Computed values

At the PBEsol level, KPtS6I in P312 shows a volume per atom of 26.9 Å3/atom.